DFT results

According to MACE-MPA-0 (machine-learned potential), CrLiCs2H6 (P-3m1) has a formation energy of -0.26 eV atom⁻¹.
At the SevenNet-l3i5 (machine-learned potential) level, BaNiSn2 (Cmcm) shows a formation energy of -0.51 eV atom⁻¹.
At the DFT-PBEsol level, In3Te2S2 (C2/m) shows a formation energy of -0.38 eV atom⁻¹.
According to DFT-PBEsol, Sn3Cu6AgNi2 (Imm2) has a formation energy of -0.02 eV atom⁻¹.